{"compound": "Cu substituting for Ni at the coincidence interface of NiAl(110) with two sheets of graphene", "system": "substituting on the most open Ni site, one solute atom per 1.04 nm², matched at 9:20 surface cells, rotated by 30°, graphene strained by 0.8% and -1.2%", "method": "r2SCAN+rVV10", "remark": "not checked against measurements; an idealized interface, with no sites tried inside the graphene", "energy of the segregated solute minus that of the solute on a substitutional site in bulk NiAl [eV]": -0.38}